Calculated properties

## Nb6SiAs (Pm-3), on the lattice of V6SiAs
PBE results
calculated VBM–CBM gap: 0.0 eV

## Hf2CSi (R-3m), at 2 GPa
PBEsol results
calculated VBM–CBM gap: 0.0 eV

## Na2SO (P31m)
PBE0@PBE results
calculated VBM–CBM gap: 3.1 eV

## Au2SrSnO4 (P-3m1), +3.6% biaxial strain in the (10-10) plane, other dimensions held
PBEsol results
calculated VBM–CBM gap: 0.0 eV

## ordered WSe1.75Te0.25 (P3m1), -3% biaxial strain in the (0001) plane
GFN1-xTB (tight binding) results
calculated VBM–CBM gap: 0.3 eV

## Ta2NbCo9 (P-3m1), -1.5% uniaxial strain along [11-20]
LDA results
calculated VBM–CBM gap: 0.0 eV

## Na2SbNbO6 (P4/mmm)
GW (G₀W₀@PBE) results
calculated VBM–CBM gap: 2.4 eV

## C7Si (P3m1)
PW91 results
calculated VBM–CBM gap: 1.0 eV

## SiZrO4 (I-4m2), -2.4% biaxial strain in the (001) plane
GW (G₀W₀@PBE) results
calculated VBM–CBM gap: 5.2 eV
measured: unstrained SiZrO4 (phase not stated): band gap 6.5 eV (approximate)

## MoRe (Cmm2), at 3 GPa
PBE results
calculated VBM–CBM gap: 0.0 eV
measured: MoRe (phase not stated) at ambient pressure: band gap 0 eV (a metal, no gap)

## ScInSi2O7 (C2)
mBJ results
calculated VBM–CBM gap: 5.8 eV

## ZnSn3O4 (P4mm)
PBE0@PBE results
calculated VBM–CBM gap: 2.2 eV

## ZnSO4 (F-43m), at 3 GPa
HSE06@PBE results
calculated VBM–CBM gap: 6.8 eV

## RhAuPb4 (I422), -1.6% uniaxial strain along [110]
r2SCAN results
calculated VBM–CBM gap: 0.0 eV

## Ba2BiTaS6 (Fm-3m), at 4 GPa
HSE06@PBE results
calculated VBM–CBM gap: 1.7 eV

## chalcopyrite AgGaTe2
PBE+D3(BJ) results
calculated VBM–CBM gap: 0.3 eV
measured: band gap 1.32 eV (chalcopyrite, 298 K, direct)